Computed values

Ga2GeO5 [Cmcm] by r²SCAN => ε_STH − ε_VBM 2.15 eV, energy gain upon hole self-trapping 0.741 eV